| crystal | case | functional | remark | result |
|---|---|---|---|---|
| decomposition of surface-bound CH3CHCHCH2 to surface-bound CH2CHCHCH2 and hydrogen adatom on Ir(111) | - | RPBE//rev-vdW-DF2 | - | activation energy (E_a) relative to the adsorbed reactant state 0.77 eV |
| dissociation of adsorbed cyclo[C(CHC)CHCHCHCH] into cyclo[C(CC)CHCHCHCH]* and H* on Mo(110) | - | optB88-vdW//rev-vdW-DF2 | the same calculation in rev-vdW-DF2 missed its lab check | activation energy (E_a) relative to the adsorbed reactant state 0.85 eV |
| dissociation of adsorbed CH3NCH into adsorbed CH3NC and an adsorbed H atom on Al-terminated γ-TiAl(110) | - | r2SCAN+rVV10//rev-vdW-DF2 | the same calculation in rev-vdW-DF2 missed its lab check; the slab's lower magnetic state isn't used | activation energy (E_a) relative to the adsorbed reactant state 0.25 eV |
| dissociation of adsorbed MoNBr into adsorbed MoBr and N on Mo/N-terminated β-Mo2N(001) | - | RPBE//rev-vdW-DF2 | the surface itself rearranges | activation energy (E_a) relative to the adsorbed reactant state 0.82 eV |
| surface dissociation step CH3CH2CH2* + * → CH3CHCH2* + H* on Al/Ni-terminated NiAl(110) | - | rev-vdW-DF2 | this method missed its lab check | activation energy (E_a) relative to the adsorbed reactant state 0.67 eV |
| the reaction CH3NHCCH2* → CH2CNHCH2* + H* on Ru(0001) | - | optB88-vdW//rev-vdW-DF2 | the same calculation in rev-vdW-DF2 missed its lab check | activation energy (E_a) relative to the adsorbed reactant state 0.80 eV |
| reaction Ni(cyclo[C(CHCH3)CHCHCHCH])(EtCp)* → Ni(EtCp)* + cyclo[C(CHCH3)CHCHCHCH]* on Ni-terminated δ-Ni2Si(100) (axes b < a < c) | - | rev-vdW-DF2 | this method missed its lab check; the saddle has no imaginary mode on a rigid slab; the barrier may be too low, as DFT didn't follow the whole path | activation energy (E_a) relative to the adsorbed reactant state 0.55 eV |
| the reaction BHOC(CH3)(CHC(CH3)(O))* → acac* + BH* on Cu(111) | acac: acetylacetonate | rev-vdW-DF2 | this method missed its lab check | activation energy (E_a) relative to the adsorbed reactant state 1.10 eV |
| Al(CH3)Cl2* → AlCl2* + CH3* on Al/Rh-terminated RhAl(110) | - | RPBE//rev-vdW-DF2 | - | activation energy (E_a) relative to the adsorbed reactant state 0.26 eV; transition-state level on the energy profile, with the gas-phase reactant as zero -0.50 eV |
| Al(CH3CH(CH2)CH3)Cl2* → AlCl2* + CH3CH(CH2)CH3* on the Al-terminated RuAl(100) surface | - | RPBE//rev-vdW-DF2 | - | activation energy (E_a) relative to the adsorbed reactant state 1.11 eV; transition-state level on the energy profile, with the gas-phase reactant as zero -0.09 eV |
| reaction MoH2Cp2* → MoHCp2* + H* on Si-terminated tetragonal MoSi2(112) precovered with 15.7 Si per nm² | supercell area of 1.65 nm² | rev-vdW-DF2 | this method missed its lab check on clean surfaces' barriers; the surface itself rearranges; the layer rearranges into a lower form than its reference; an adsorbed state may be short-lived; the barrier may be far too high, as the path may not begin at the reactant's lowest pose; the search may have missed a lower arrangement of the layer; the layer is metastable | activation energy (E_a) relative to the adsorbed reactant state 1.36 eV |
| surface dissociation step Ti(NH3)Br3* + * → Ti(NH3)Br2* + Br* on N/Ti-terminated TiN(100) | - | rev-vdW-DF2 | this method missed its lab check | activation energy (E_a) relative to the adsorbed reactant state 0.81 eV |
| RhH(PF3)2* → RhH(PF3)* + PF3* reaction on silicon-terminated MnP-type RhSi(011) (axes b < a < c) | - | rev-vdW-DF2 | this method missed its lab check | activation energy (E_a) relative to the adsorbed reactant state 1.31 eV |
| decomposition of surface-bound CCHCH2CCCH2CHC to surface-bound CCHCH2CCCHCHC and hydrogen adatom on Rh(211) | - | optB88-vdW//rev-vdW-DF2 | the same calculation in rev-vdW-DF2 missed its lab check | activation energy (E_a) relative to the adsorbed reactant state 0.63 eV |
| the reaction CH3CH* → CH3* + CH* on Si-terminated C49-TiSi2(021) (axes a < c < b) | - | optB88-vdW//rev-vdW-DF2 | the same calculation in rev-vdW-DF2 missed its lab check | activation energy (E_a) relative to the adsorbed reactant state 1.79 eV |
| the reaction Co(CH3N(CH3)CH2CHN(CH3)CH3)* → Co* + CH3N(CH3)CH2CHN(CH3)CH3* on Si-terminated CoSi2(111) | - | r2SCAN+rVV10//rev-vdW-DF2 | the same calculation in rev-vdW-DF2 missed its lab check | activation energy (E_a) relative to the adsorbed reactant state 0.78 eV |
| the reaction SiFCH3* → SiCH3* + F* on Si-terminated NbSi2(10-12) | - | optB88-vdW//rev-vdW-DF2 | the same calculation in rev-vdW-DF2 missed its lab check; the surface itself rearranges | activation energy (E_a) relative to the adsorbed reactant state 0.32 eV |
| the reaction BH3* → BH2* + H* on W(110) | - | rev-vdW-DF2 | this method missed its lab check | activation energy (E_a) relative to the adsorbed reactant state 0.40 eV; transition-state level on the energy profile, with the gas-phase reactant as zero -2.76 eV |
| AlI2_ads → AlI_ads + I_ads on aluminum-terminated Al3Ta(110) | - | r2SCAN+rVV10//rev-vdW-DF2 | the same calculation in rev-vdW-DF2 missed its lab check; the top lies below the separated reactants or products | activation energy (E_a) relative to the adsorbed reactant state 0.41 eV |
| *CH3NH2 decomposition to *CH3 + *NH2 over the Ni/Si-terminated (010) facet of NiSi (lattice constants b < a < c) | - | rev-vdW-DF2 | this method missed its lab check | activation energy (E_a) relative to the adsorbed reactant state 1.96 eV; transition-state level on the energy profile, with the gas-phase reactant as zero 0.53 eV |
| reaction Co(EtCp)* → Co(cyclo[C(CHCH3)CHCHCHCH])* + H* on Co(0001) | - | RPBE//rev-vdW-DF2 | the barrier may be too low, as DFT didn't follow the whole path | activation energy (E_a) relative to the adsorbed reactant state 1.56 eV |
| the reaction MoO2Cl* → MoO2* + Cl* on Si-terminated Mo3Si(110) | - | rev-vdW-DF2 | this method missed its lab check | activation energy (E_a) relative to the adsorbed reactant state 0.36 eV |
| elementary step NH2* + * → NH* + H* on tetragonal WSi2(112) with Si termination | - | RPBE//rev-vdW-DF2 | the surface itself rearranges | activation energy (E_a) relative to the adsorbed reactant state 1.94 eV |
| surface dissociation step N(CH3)3* + * → CH3N(CH2)CH3* + H* on Al/Co-terminated CoAl(110) | - | RPBE//rev-vdW-DF2 | - | activation energy (E_a) relative to the adsorbed reactant state 0.80 eV; transition-state level on the energy profile, with the gas-phase reactant as zero 0.73 eV |